Computed values

When an antiparallel bilayer of H-WTe2 on ZrS2 in AbC CbC stacking (registry given bottom first, anions in caps, strained to a shared lattice constant a) is calculated with optB86b-vdW (remark: not checked against measurements; rough, as the gap is nearly or fully closed), the out-of-plane potential difference (top minus bottom, in vacuum) is 636.0 mV.
We ran optB86b-vdW on a SnSSe (S-Sn-Se from the bottom) on SnS<sub>2</sub> bilayer with both layers on AbC sites (registry given bottom first, anions in caps, strained to a shared lattice constant a) (remark: not checked against measurements) and found that its out-of-plane potential difference (top minus bottom, in vacuum) is 333.2 mV, its rigid-layer shear mode frequency is 21.3 cm^-1 and its rigid-layer breathing mode frequency is 30.5 cm^-1.
We ran HSE06-D3(BJ) on r²SCAN+rVV10 geometries on a parallel bilayer of GaSe-type AlS on PtS2 midway between AbC AbbA and AbC BccB stacking (registry given bottom first, anions in caps, strained to a shared lattice constant a) (remark: not checked against measurements) and found that its out-of-plane potential difference (top minus bottom, in vacuum) is 99.2 mV.
When a bilayer of GaSe-type Ga2SSe (Se-Ga-Ga-S from the bottom) on HfS2 in AbC BaaB stacking (sites lettered from the bottom, anions in capitals, strained to a common lattice) is calculated with optB86b-vdW (remark: not checked against measurements), the out-of-plane potential difference (top minus bottom, in vacuum) is -267.7 mV, the rigid-layer shear mode frequency is 11.1 cm^-1 and the rigid-layer breathing mode frequency is 28.3 cm^-1.
When a bilayer of SnSSe (S-Sn-Se from the bottom) in AbC AbC stacking (atomic planes listed from the bottom, A/B/C for anions and a/b/c for cations) is calculated with HSE06-D3(BJ) on r²SCAN+rVV10 geometries (remark: not checked against measurements), the out-of-plane potential difference (top minus bottom, in vacuum) is 579.7 mV.
When a bilayer of ZrSSe (Se-Zr-S from the bottom) on SnS2 in AbC BcA stacking (sites lettered from the bottom, anions in capitals, strained to a common lattice) is calculated with rev-vdW-DF2 (remark: not checked against measurements), the out-of-plane potential difference (top minus bottom, in vacuum) is 126.3 mV, the rigid-layer shear mode frequency is 15.1 cm^-1 and the rigid-layer breathing mode frequency is 34.2 cm^-1.
We ran rev-vdW-DF2 on a bilayer of α-In2Se3-type Al2Te3 (fourfold side down) midway between AbBcA BaAcB and AbBcA CbBaC stacking (atomic planes listed from the bottom, A/B/C for anions and a/b/c for cations) (remark: not checked against measurements; rough, as the gap is nearly or fully closed) and found that its out-of-plane potential difference (top minus bottom, in vacuum) is -2077.8 mV.
We ran HSE06-D3(BJ) on r²SCAN+rVV10 geometries on a bilayer of MoSiGeN4 (N-Ge-N-Mo-N-Si-N from the bottom) on WSi2N4 in AbBcBbA AbBcBbA stacking (registry given bottom first, anions in caps, strained to a shared lattice constant a) (remark: not checked against measurements) and found that its out-of-plane potential difference (top minus bottom, in vacuum) is 579.9 mV.
We ran r²SCAN+rVV10 on an antiparallel bilayer of CdBr2 in AbC AcB stacking (sites lettered from the bottom, anions in capitals) (remark: not checked against measurements) and found that its out-of-plane potential difference (top minus bottom, in vacuum) is -6.1 mV, its atom-averaged electrostatic potential of the upper layer minus that of the lower layer is -4.2 mV and its net number of electrons transferred per unit area from the lower layer to the upper layer is -0.01 ×10¹² cm⁻².
When SnSSe (Se-Sn-S upward) on PtSe<sub>2</sub>, AbC BaC stacked heterobilayer (registry given bottom first, anions in caps, strained to a shared lattice constant a) is calculated with rev-vdW-DF2 (remark: not checked against measurements), the out-of-plane potential difference (top minus bottom, in vacuum) is -325.4 mV, the rigid-layer shear mode frequency is 14.6 cm^-1 and the rigid-layer breathing mode frequency is 28.0 cm^-1.
We ran rev-vdW-DF2 on the AbC CbA-stacked ZrSSe/ZrSe<sub>2</sub> heterobilayer with ZrSSe on top, ordered S-Zr-Se from the bottom (registry given bottom first, anions in caps, strained to a shared lattice constant a) (remark: not checked against measurements) and found that its out-of-plane potential difference (top minus bottom, in vacuum) is -86.2 mV.
When a bilayer of GaSe-type Ga2SeTe (Se-Ga-Ga-Te from the bottom) on ZrSe2 in AbC BccB stacking (sites lettered from the bottom, anions in capitals, strained to a common lattice) is calculated with HSE06-D3(BJ) on r²SCAN+rVV10 geometries (remark: not checked against measurements), the out-of-plane potential difference (top minus bottom, in vacuum) is 317.9 mV.
When a bilayer of HfSSe (Se-Hf-S from the bottom) on HfS2 in AbC AbC stacking (sites lettered from the bottom, anions in capitals, strained to a common lattice) is calculated with HSE06-D3(BJ) on r²SCAN+rVV10 geometries (remark: not checked against measurements), the out-of-plane potential difference (top minus bottom, in vacuum) is 9.4 mV.
When a bilayer of α-In2Se3-type Al2Se3 (fourfold side down) in AbBcA AcCbA stacking (sites lettered from the bottom, anions in capitals) is calculated with HSE06-D3(BJ) on r²SCAN+rVV10 geometries (remark: not checked against measurements), the out-of-plane potential difference (top minus bottom, in vacuum) is -3900.5 mV.
We ran rev-vdW-DF2 on a bilayer of H-WSTe (S-W-Te from the bottom) in AbA CaC stacking (atomic planes listed from the bottom, A/B/C for anions and a/b/c for cations) (remark: not checked against measurements; rough, as the gap is nearly or fully closed) and found that its out-of-plane potential difference (top minus bottom, in vacuum) is 2634.0 mV, its rigid-layer shear mode frequency is 12.6 cm^-1 and its rigid-layer breathing mode frequency is 25.6 cm^-1.
When a bilayer of boron phosphide on WSSe (S-W-Se from the bottom) in AbA Ca stacking (sites lettered from the bottom, anions in capitals, strained to a common lattice) is calculated with rev-vdW-DF2 (remark: not checked against measurements), the out-of-plane potential difference (top minus bottom, in vacuum) is 844.5 mV and the rigid-layer breathing mode frequency is 49.9 cm^-1.